compound & space group & functional & remark & formation energy [eV atom⁻¹] & expt. \\
\hline
NaO & P4$_2$/mmc & DFT-PBEsol & - & -0.71 & Na2O2 (hexagonal, P-62m): formation enthalpy -513.2 kJ/mol, or -1.33 eV/atom (298 K) \\
YFeBC & P4mm & DFT-PBEsol & - & -0.20 & - \\
NbZr$_2$SiO$_8$ & I-4 & DFT-PBEsol & - & -3.10 & - \\
WMoS4 & P-3m1 & PBE+D3(BJ) & - & -0.99 & - \\
ordered Cd$_{0.5}$Zn$_{0.5}$O & P-6m2 & DFT-PBE & - & -1.06 & - \\
PtCrO2 & C2/m & DFT-PBEsol & - & -1.38 & - \\
Zn$_2$InPO$_2$ & I4/mmm & MACE-MPA-0 (machine-learned potential) & - & -0.79 & - \\
CdAl$_2$SnO$_6$ & P-3m1 & DFT (LDA) & doubtful: it includes the strain energy of another functional's geometry & -2.32 & - \\